First-principles data

- MoSi2 (space group I4/mmm, #139), interstitial P (P_i), PH3/H2 atmosphere at 1 bar per gas, in the absence of compound formation: r2SCAN+rVV10 on rescaled r2SCAN geometries (remark: not checked against measurements) log10 of the solubility in P atoms per host atom (100 °C) -73.7, log10 of the solubility in P atoms per host atom (400 °C) -40.4, log10 of the solubility in P atoms per host atom (800 °C) -24.8
- Pt (space group Fm-3m, #225), interstitial P (P_i), in equilibrium with P2 at 1 bar, compound phases excluded: r2SCAN+rVV10 on rescaled r2SCAN geometries (remark: not checked against measurements; run without spin, though r2SCAN would give the crystal moments) log10 of the solubility in P atoms per host atom (800 °C) -2.8